First-principles data

compound  system  theory  remark  result
β-Si3N4 (10-10) with surface densities of 4.5 nm⁻² for NH2 and 4.5 nm⁻² for NH  surface N atom (bonded to H and Si, and to W of the adsorbate; level with the adsorbate-free surface's top heavy atom) beside intact adsorbed WF6, coverage 0.76 per nm²  r2SCAN on r2SCAN+rVV10 geometries  a bond of the surface opens  ground-state partial charge on N from Bader analysis -1.61 e; final-state Bader charge of N, including the core-hole charge -1.40 e
interfacial Ga in the Cu(111)/Ta-TaN(0001) coincidence interface (Ta-terminated TaN, WC structure type)  one solute atom per 0.66 nm², matched at 4:3 surface cells, rotated by 30°, TaN strained by -0.6% and -0.6%  RPBE  not checked against measurements; an idealized interface, with no sites tried inside the TaN  solute binding energy at the most stable site relative to a substitutional site in bulk Cu, negative if bound -0.22 eV
amorphous In-Zn oxide (In:Zn = 2:1)  In atom (bonded to 5 O; 2.75 Å from the defect) at two interstitial H from a split H2 (charge 0; as one H on metal and a hydroxyl; the metals nearest to either H are Zn at 1.6 Å, Zn at 2.4 Å, In at 2.5 Å, Zn at 2.6 Å and In at 2.7 Å)  HSE06 on r2SCAN geometries  such values missed their lab check, which had only other elements; a learned potential made the glass; the sign means little, as η is near 1  indium-115 quadrupolar coupling C_Q 235 MHz
cubic BN (F-43m) with Se at 6.25% of the N positions and a dopant density of 5.3 × 10²¹ /cm³  periodic array of neutral dopants, at the undoped r2SCAN lattice, no spin-orbit coupling  LAK on r2SCAN geometries  not checked against measurements  energy of the lowest split conduction-band-edge level in the doped crystal relative to the undoped edge -1.041 eV; spectral weight of the lowest level of the split conduction band edge 31 %; doping-induced shift of the second-lowest level of the split conduction band edge -0.211 eV; spectral weight of the first excited sublevel of the split conduction band minimum (CBM) 66 %
monoclinic HfO2  (W_Hf + La_Hf) complex, charge 0, spin 1/2, about C1 symmetry, nucleus: La with 7 O at 2.25 to 2.44 Å, part of the defect, 3.36 Å from the atom with the most spin  DD-PBE0 on HSE06 geometries  hardly checked against measurements for such a metal; the isotropic part lacks core polarization  isotropic HFCC for lanthanum-139 14.3 MHz; lanthanum-139 axial hyperfine parameter b (with A∥ = a + 2b) 1.39 MHz
H-saturated 4H-SiC(0001) in which each topmost Si carries one H  recoil ejection of C from the surface, kick 50° from the outward normal at a random open azimuth to the C atom, which has 4 C-Si bonds to the surface and lies 2.10 Å below the highest atom, 0.98 nm² cell at 0 K  r2SCAN molecular dynamics  not checked against measurements; it probably has to squeeze past another atom; from the kinematics of one elastic head-on hit from behind, so not a sputtering threshold  incident He ion energy Ei at which T_max reaches the recoil threshold 27.4 eV; incident Ne ion energy Ei at which T_max reaches the recoil threshold 21.9 eV; incident Ar ion energy Ei at which T_max reaches the recoil threshold 28.9 eV; incident Kr ion energy Ei at which T_max reaches the recoil threshold 46.8 eV; incident Xe ion energy Ei at which T_max reaches the recoil threshold 66.8 eV; threshold electron energy for knock-on ejection 102 keV
La2O3(0001) (hexagonal phase, clean surface)  N atom (bonded to 2 C and Hf, and to La of the surface; one of 3 alike) of intact adsorbed HfCp(NMe2)3, coverage 0.83 per nm²  r2SCAN on r2SCAN+rVV10 geometries  a little less sure, as it converged slowly  final-state Bader charge of N, including the core-hole charge -1.20 e; increase in the adsorbate's Bader electron population with the core hole (an overestimate of the charge transfer) 0.17
amorphous In-Ga-Zn-O (In:Ga:Zn = 2:1:1)  In atom (bonded to 5 O and 1 H; to 5 O without the defect; 2.30 Å from the defect) at an O vacancy holding one H (charge -1; as H on metal; the missing O was bonded to 1 In, 1 Ga and 1 Zn; nearest metals Ga at 1.5 Å, In at 1.9 Å, Zn at 2.4 Å, Ga at 3.4 Å and Ga at 3.6 Å)  LAK on r2SCAN geometries  such values missed their lab check, which had only other elements; a learned potential made the glass; it may ionize in a larger cell; metals trap two of the electrons, and in HSE06 such forms are almost never as stable as charge +1  indium-115 quadrupolar coupling C_Q -310 MHz